DFT results

thiophene adsorbed on bare cubic TaN(100), distorted (intact molecule, surface coverage 0.65 nm^-2) was studied in vdW-DF2 (remark: the thin slab distorts; the surface is metastable, as it has a lower form), where its shortest bond from adsorbate C to surface Ta equals 2.36 Å.